## amorphous Ga-Zn oxide (Ga:Zn = 1:5), Zn atom (bonded to 3 O and 1 H; to 4 O without the defect; 1.59 Å from the defect) at an O vacancy holding two H (charge 0; as two H on metals; the missing O was bonded to 4 Zn; nearest metals Zn at 1.6 Å, Zn at 2.1 Å, Zn at 2.1 Å, Zn at 2.7 Å and Zn at 3.5 Å)
DFT (r2SCAN) results
remark: not checked against measurements; a learned potential made the glass; includes a lasting rearrangement of the glass; with the core hole its sign may differ
initial-state ΔBE(Zn 1s) vs. the Zn mean in the defect-free film: 0.70 eV
initial-state Zn 1s core-level shift (CLS) from the same atom's binding energy in the pristine structure: 0.56 eV

## amorphous InGaZnO_x (In/Ga/Zn molar ratio 1/2/1), O atom (of a hydroxyl; neighbours Ga at 1.88 Å (which has 4 O), In at 2.21 Å (6 O); H at 1.000 Å; 1.0 Å from the defect) at interstitial H (charge +1; as a hydroxyl; nearest metals Ga at 2.3 Å, In at 2.6 Å, Ga at 2.8 Å, Ga at 2.8 Å and Ga at 2.9 Å), broadened by 1 eV, energy scale aligned to the experimental peak of ZnO
r²SCAN with half a core hole results
remark: such values missed their lab check; a learned potential made the glass
photon energy at which the O K-edge absorption cross section first reaches 0.25 Mb: 533.74 eV
centre of gravity of the oxygen K-edge X-ray absorption spectrum over 528–548 eV: 540.13 eV
X-ray absorption peak energy E_p (O K edge, 1st of 3 peaks): 535.7 eV
O K-edge XAS peak position (peak 2 of 3): 538.0 eV
O K-edge XANES peak position (peak 3 of 3): 540.6 eV

## clean ZrN(100) surface, ordered monolayer of the carboxylic acid C19H38O2 (R-COOH → RCOO* + ½ H2, R = octadecyl), 3.18 × 10¹⁴ molecules/cm², 1 per cell
optB88-vdW on rev-vdW-DF2 geometries results
remark: not checked against measurements
grafting energy per molecule from the vapour onto the ungrafted surface (favourable when negative): -5.06 eV

## 2H-AlN, Sc incorporated on the Al sublattice complexed with Si incorporated on the Al sublattice, minimum-energy configuration at every charge state
hybrid DFT (HSE06) results
remark: not checked against measurements
lowest eigenvalue of the elastic dipole tensor in charge state 0 (positive for lattice expansion): 5.9 eV
intermediate eigenvalue of the elastic dipole tensor in charge state 0 (positive for lattice expansion): 7.4 eV
highest principal component of the elastic dipole tensor, P_max (charge state 0, positive for expansion of the host): 9.4 eV

## amorphous In-Ga-Zn oxide (In:Ga:Zn = 1:1:4), Zn atom (bonded to 3 O and 1 H; to 4 O without the defect; 1.67 Å from the defect) at an O vacancy with one H 3.4 Å away (charge -1; as H on metal; the missing O was bonded to 1 Ga and 2 Zn; the metals nearest to the vacant site are Zn at 1.6 Å, Zn at 1.7 Å, Zn at 2.1 Å, Zn at 2.2 Å and Zn at 3.3 Å)
DFT (r2SCAN) results
remark: not checked against measurements; a learned potential made the glass; it may ionize in a larger cell; metals trap two of the electrons, and in HSE06 such forms are almost never as stable as charge +1; includes a lasting rearrangement of the glass; without the cell's charged background, about 0.2 eV higher per unit of positive charge; with the core hole its sign may differ
initial-state ΔBE(Zn 1s) vs. the Zn mean in the defect-free film: 0.97 eV
initial-state Zn 1s core-level shift (CLS) from the same atom's binding energy in the pristine structure: 1.15 eV

## bare β-Si3N4(0001), surface N atom (bonded to 2 Si, and to Si of the adsorbate; 0.2 Å below the adsorbate-free surface's top heavy atom) beside reacted SiH2(NEt2)2 (split into C8H21N2Si (on N and Si) and H (on Si)), coverage 0.67 per nm²
r²SCAN on r²SCAN+rVV10 geometries results
remark: the surface is metastable, as it has a lower form; other products may be lower
N Bader charge (ground state): -2.31 e
N Bader charge (core-hole state, incl. hole charge): -1.73 e

## NbAl3 (I4/mmm), Y migration by the vacancy mechanism, on Al's site, paired with a vacancy of Al
PBEsol on r²SCAN geometries results
remark: not checked against measurements
vacancy–solute binding energy, positive for attraction: 0.32 eV

## amorphous InGaZnO_x (In/Ga/Zn molar ratio 1/3/2), O atom (neighbours Ga at 1.88 Å (which has 4 O), Zn at 1.99 Å (4 O), Zn at 2.08 Å (5 O), Zn at 2.20 Å (4 O); 2.79 Å from the defect) at an O vacancy (charge 0; the missing O was bonded to 2 In and 2 Zn; nearest metals Zn at 1.4 Å, In at 1.8 Å, Zn at 2.3 Å, In at 3.1 Å and Zn at 3.2 Å), broadened by 1 eV, energy scale aligned to the experimental peak of ZnO
r²SCAN with a full core hole results
remark: not checked against measurements; a learned potential made the glass
X-ray absorption cross-section σ at O K-edge peak 1 of 4: 1.23 Mb
oxygen K-edge photoabsorption cross section at peak 2 of 4: 0.73 Mb
maximum cross-section of the 3rd of 4 peaks in the O K-edge absorption spectrum: 0.49 Mb
σ_abs at the 4th of 4 O K-edge maxima: 0.48 Mb